## BaGeO3 in P63/mmc
r²SCAN+rVV10 results
formation enthalpy: -2.46 eV/atom

## Pd-Cu-Al compound Pd$_{3}$CuAl in Cmcm, no. 63
r2SCAN results
formation enthalpy: -0.57 eV/atom